We ran LDA on CsSbS2 [#166] and found that its calculated smallest direct gap is 1.149 eV.